Simulation summary

## orthorhombic HfO2 (Pca21), Ta_Hf-Y_Hf pair, charge -1, spin 1/2, about C1 symmetry, nucleus: Hf with 7 O at 2.04 to 2.23 Å, 3.45 Å from the atom with the most spin
DD-PBE0 on HSE06 geometries results
remark: the electron may be partly the host's own
net spin on the atom (in its Voronoi cell): 0.006 electrons

## rutile SnO2 (P42/mnm), Cr on Sn's site, charge +1, spin 1/2, about D2h symmetry, nucleus: Sn with 6 O at 2.04 to 2.12 Å, 3.17 Å from the atom with the most spin, mean of 2 alike
PBEsol on HSE06 geometries results
remark: the ground state is unsure
net spin on the atom (in its Voronoi cell): 0.014 electrons

## beta-Si3N4, Nb_Si, charge -1, spin 1, about Cs symmetry, nucleus: Si with 4 N at 1.67 to 1.73 Å, 3.18 Å from the atom with the most spin
r²SCAN on HSE06 geometries results
net spin on the atom (in its Voronoi cell): 0.011 electrons

## cubic GaP, N_P-H_i pair, charge 0, spin 1/2, about C3v symmetry, nucleus: P with 4 Ga at 2.36 Å, 9.97 Å from the atom with the most spin, mean of 3 alike
DD-PBE0 on HSE06 geometries results
net spin on the atom (in its Voronoi cell): 0.002 electrons

## diamond cubic Si (Fd-3m), Au on Si's site next to Te on Si's site, charge 0, spin 1/2, about Cs symmetry, nucleus: Si with 4 Si at 2.34 to 2.36 Å, 5.77 Å from the atom with the most spin, mean of 2 alike
r²SCAN on HSE06 geometries results
net spin on the atom (in its Voronoi cell): 0.016 electrons

## monoclinic ZrO2 (P21/c), Hf on Zr's site next to Nb on Zr's site, charge -1, spin 1, about C1 symmetry, nucleus: Hf with 7 O at 2.06 to 2.25 Å, part of the defect, 4.06 Å from the atom with the most spin
r²SCAN on HSE06 geometries results
net spin on the atom (in its Voronoi cell): 0.006 electrons

## β-Ga2O3 (C2/m), Si_Ga-Zn_Ga pair, charge +1, spin 1/2, on the Ga site with 4 O at a mean 1.84 Å and the Ga site with 4 O at a mean 1.84 Å, about C1 symmetry, nucleus: Ga with 4 O at 1.82 to 1.87 Å, 3.25 Å from the atom with the most spin
HSE06 results
net spin on the atom (in its Voronoi cell): -0.003 electrons
net s spin on the atom (in its PAW sphere): -0.001 electrons
net p spin on the atom (in its PAW sphere): -0.003 electrons
net d spin on the atom (in its PAW sphere): 0.001 electrons

## corundum (Al2O3), Co_Al, charge +1, spin 1/2, about C3 symmetry, nucleus: Al with 6 O at 1.84 to 1.98 Å, 2.8 Å from the atom with the most spin, mean of 3 alike
r²SCAN on HSE06 geometries results
net spin on the atom (in its Voronoi cell): 0.001 electrons

## zinc-blende GaAs (F-43m), Ta_Ga, charge +1, spin 1/2, about D2d symmetry, nucleus: Ga with 4 As at 2.45 to 2.50 Å, 4.04 Å from the atom with the most spin, mean of 4 alike
r²SCAN on HSE06 geometries results
net spin on the atom (in its Voronoi cell): -0.001 electrons

## rutile (TiO2), Cr_Ti, charge -1, spin 3/2, about D2h symmetry, nucleus: Cr with 6 O at 1.98 to 2.00 Å, part of the defect and with the most spin
HSE06 results
net spin on the atom (in its Voronoi cell): 2.818 electrons
net s spin on the atom (in its PAW sphere): 0.023 electrons
net p spin on the atom (in its PAW sphere): 0.026 electrons
net d spin on the atom (in its PAW sphere): 2.793 electrons

## hexagonal GaN, As_N-Mn_Ga pair, charge +2, spin 1, about C3v symmetry, nucleus: Mn with 3 N at 1.80 to 1.81 Å and 1 As at 2.23 Å, part of the defect and with the most spin
HSE06 results
net spin on the atom (in its Voronoi cell): 2.463 electrons
net s spin on the atom (in its PAW sphere): 0.022 electrons
net p spin on the atom (in its PAW sphere): -0.007 electrons
net d spin on the atom (in its PAW sphere): 2.407 electrons

## diamond-cubic Ge (Fd-3m), N_Ge-Si_Ge pair, at the measured lattice, charge 0, spin 1/2, about Cs symmetry, nucleus: Ge with 4 Ge at 2.44 to 2.45 Å, 2.44 Å from the atom with the most spin
DD-PBE0 on HSE06 geometries results
net spin on the atom (in its Voronoi cell): 0.040 electrons

## wurtzite AlN (P63mc), Li on Al's site next to Sc on Al's site, charge -1, spin 1/2, about Cs symmetry, nucleus: Sc with 5 N at 2.03 to 2.78 Å, part of the defect, 2.05 Å from the atom with the most spin
HSE06 results
net spin on the atom (in its Voronoi cell): 0.002 electrons
net s spin on the atom (in its PAW sphere): -0.002 electrons
net p spin on the atom (in its PAW sphere): 0.001 electrons
net d spin on the atom (in its PAW sphere): 0.002 electrons

## ordered Hf0.5Zr0.5O2 (Pc), Mn_Hf, polar orthorhombic phase, Hf and Zr in alternate (001) planes, charge -2, spin 5/2, about C1 symmetry, nucleus: Zr with 7 O at 2.06 to 2.26 Å, 3.43 Å from the atom with the most spin
r²SCAN on HSE06 geometries results
net spin on the atom (in its Voronoi cell): 0.003 electrons

## diamond (C), W_C, charge 0, spin 1, about Td symmetry, nucleus: C with 4 C at 1.54 to 1.56 Å, 2.96 Å from the atom with the most spin, mean of 12 alike
r²SCAN on HSE06 geometries results
net spin on the atom (in its Voronoi cell): 0.003 electrons

## HfSiO4 (I41/amd), La on Hf's site next to Si on Hf's site, charge -2, spin 1/2, about C1 symmetry, nucleus: Si with 3 O at 1.71 to 1.77 Å, part of the defect and with the most spin
PBEsol on HSE06 geometries results
net spin on the atom (in its Voronoi cell): 0.579 electrons